crystal & system & functional & remark & adsorption-induced vacuum level shift ΔE$_{vac}$ (relative to the surface without adsorbate) [eV] \\
\hline
wurtzite ZnO(10-10) face after fluorination to 11.9 F atoms per nm² & reacted SiH2I2 (split into FH2ISi (with F from the slab, with no bond to the surface) and I (on Zn)), surface concentration Γ = 0.75 nm⁻² & r2SCAN on r2SCAN+rVV10 geometries & the surface is metastable, as it has a lower form; other products may be lower & -0.36 \\